Crystal; System; Functional; Result
second transition state in the aqueous cleavage of the Zn-O bond of Zn(OH)(H2O)2-OZn(OH)(H2O)2 (a cluster model of an oxide of In, Ga, Zn or Sn, such as IGZO or ITO) by H2O2 (keeping its O-O bond); "3 further explicit waters, etchant at 1 mol/L, a path on which the metal first binds the new group; at this point: Zn-O breaks"; B3LYP-D4/C-PCM; "Zn-O distance (bond to the leaving group) 2.664 Å; magnitude of the imaginary frequency 88 cm-1"
gaseous Zn(dmamp)2; dmamp: 1-dimethylamino-2-methyl-2-propoxo; PBE0-D3(BJ); "Zn-O distance (centre to ligand) 1.862 Å; Zn-N distance (centre to ligand) 2.185 Å; intrinsic atomic orbital charge on the central Zn 1.44 e; Bader charge on the central Zn 1.23 e"
first transition state in the aqueous cleavage of the Zn-O bond of Zn(OH)(H2O)2-OSn(OH)3 (a cluster model of an oxide of In, Ga, Zn or Sn, such as IGZO or ITO) by HCl; "3 further explicit waters, etchant at 1 mol/L, its parts already together, a path on which the metal first binds the new group; at this point: Zn-Cl forms"; B3LYP-D4/C-PCM; "Zn-O distance (bond to the leaving group) 1.995 Å; magnitude of the imaginary frequency 71 cm-1; Zn-Cl distance (forming bond) 3.071 Å; angle between the forming bond and the bond to the leaving group 73 degrees"
intermediate in the aqueous cleavage of the Zn-O bond of Zn(OH)(H2O)2-OZn(OH)(H2O)2 (a cluster model of an oxide of In, Ga, Zn or Sn, such as IGZO or ITO) by NH3; "3 further explicit waters, etchant at 1 mol/L, a path on which the metal first binds the new group; at this point: with the bond whole and a new group other than water on the metal"; B3LYP-D4/C-PCM; "Zn-O distance (bond to the leaving group) 2.013 Å; Zn-N distance (new bond) 2.062 Å; angle between the new bond and the bond to the leaving group 110 degrees"
second transition state in the aqueous cleavage of the Zn-O bond of Zn(OH)(H2O)2-OIn(OH)2(H2O) (a cluster model of an oxide of In, Ga, Zn or Sn, such as IGZO or ITO) by HF2⁻; "3 further explicit waters, etchant at 1 mol/L, a path on which the metal first binds the new group; at this point: Zn-F forms"; B3LYP-D4/C-PCM; "Zn-O distance (bond to the leaving group) 1.971 Å; magnitude of the imaginary frequency 99 cm-1; Zn-F distance (forming bond) 2.570 Å; angle between the forming bond and the bond to the leaving group 88 degrees"
intermediate in the aqueous cleavage of the Zn-O bond of Zn(OH)(H2O)2-OIn(OH)2(H2O) (a cluster model of an oxide of In, Ga, Zn or Sn, such as IGZO or ITO) by H2O2 (keeping its O-O bond); "3 further explicit waters, etchant at 1 mol/L, a path on which the metal first binds the new group; at this point: with the bond whole and a new group other than water on the metal"; B3LYP-D4/C-PCM; Zn-O distance (bond to the leaving group) 2.023 Å
the second transition state in the aqueous cleavage of the Zn-O bond of Zn(OH)(H2O)2-OZn(OH)(H2O)2 (a cluster model of an oxide of In, Ga, Zn or Sn, such as IGZO or ITO) by HF2⁻ with NH4⁺; "3 further explicit waters, etchant at 1 mol/L, its parts already together, a path on which the metal first binds the new group; at this point: Zn-O breaks"; B3LYP-D4/C-PCM; "Zn-O distance (bond to the leaving group) 2.590 Å; magnitude of the imaginary frequency 117 cm-1"
gas-phase proton-transfer reaction Zn(C2H5)2 + CH3OH → Zn(C2H5)(CH3O) + C2H6; -; ωB97X-D3(BJ); "Zn-O distance (new bond in the first product) 1.78 Å; Zn-O Mayer bond order (new bond in the first product) 0.90; Hirshfeld charge on the Zn in the first product 0.55 e; H-C distance (new bond in the second product) 1.10 Å; H-C Mayer bond order (new bond in the second product) 0.98"